Computed values

r2SCAN+rVV10, from the optical spectrum run on tetragonal TlK₂Te₆ (I4/mmm, no. 139) finished: plasma frequency of the Drude term = 6.80 eV
HSE06 run on LiF (Cmc21) finished: computed minimum direct band gap = 9.86 eV [lab value: LiF (Fm-3m): band gap 13.7 eV (single crystal, direct)]
r2SCAN run on BeSiN2 (Pmc21) finished: largest principal effective mass of holes = 5.76 m_e, energy separation between the highest and second-highest valence bands at the VBM k-point = 0.10 eV, smallest splitting between the lowest and next conduction bands near the conduction band minimum = 1.99 eV, closest approach in energy of the top valence band to the next lower band around the VBM = 0.05 eV
r2SCAN run on rhombohedral Na₂MgC₂O₆ (R-3, no. 148) finished: formation energy from the elements = -2.04 eV/atom
r2SCAN run on Rh2O3(II)-type Ga₂O₃ finished: bulk modulus B_0 = 235 GPa [lab value: Ga2O3 (β, C2/m): bulk modulus 202 GPa]
r2SCAN, averaged at 300 K run on Cr2Se2S (C2/m) finished: avg. m_h* = 0.44 m_e
r2SCAN run on CaAg6P (Cmcm) finished: net magnetization = 0.00 Bohr magnetons per atom
HSE06 run on orthorhombic As₂SO₆ (P2₁2₁2, no. 18) finished: computed minimum direct band gap = 6.02 eV